Computed values

formula & symmetry & theory & mean atomic volume [A^3/atom] \\
\hline
ordered CdSe0.5S0.5 & Cmmm & DFT-r2SCAN & 28 \\